Simulation summary

the reaction Al(CH3CH(CH2)CH3)3* → Al(CH3CH(CH2)CH3)2* + CH3CH(CH2)CH3* on Al-terminated θ-CuAl2(001) precovered with 1.6 hfac per nm² (1.83 nm² cell, hfac: hexafluoroacetylacetonate) was studied in rev-vdW-DF2 (remark: this method missed its lab check on clean surfaces' barriers; the barrier may be far too high, as the top wasn't joined to the reactant; no saddle, as the path falls straight to the products), where its highest energy on the proposed pathway, relative to the vapour-phase reactant equals -0.52 eV.
Within RPBE//rev-vdW-DF2, the reaction MoI4* → MoI3* + I* on Mo/N-terminated β-Mo2N(001) (remark: the program warned about an electronic state; it probably has a faster way to split; no saddle, as the path falls straight to the products; a reactant or product has no intact minimum; further bonds break past the saddle) is found to have a highest energy on the proposed pathway, relative to the vapour-phase reactant of -3.85 eV.
Within optB88-vdW//rev-vdW-DF2, the reaction CoH(PF3)4* → CoH(PF3)3* + PF3* on Si-terminated CoSi2(111) precovered with 6.1 Co per nm² (1.49 nm² cell) (remark: the same calculation in rev-vdW-DF2 missed its lab check on clean surfaces' barriers; the program warned about an electronic state; no saddle, as the path falls straight to the products; further bonds break past the saddle) is found to have a highest energy on the proposed pathway, relative to the vapour-phase reactant of -1.13 eV.
Within optB88-vdW//rev-vdW-DF2, I loss from NbI5* to give NbI4* and I* on the Si-terminated (10-12) facet of NbSi2 already carrying 7.8 Cl adatoms per nm² (1.53 nm² cell) (remark: the same calculation in rev-vdW-DF2 missed its lab check on clean surfaces' barriers; the layer has a lower arrangement that the search missed; the surface itself rearranges; counts from the reactant's rearranged layer; the top may be too high, as its layer is in a higher form than the reactant's; any barrier to entering the layer is left out; no saddle, as the path falls straight to the products) is found to have a highest energy on the proposed pathway, relative to the vapour-phase reactant of -0.75 eV.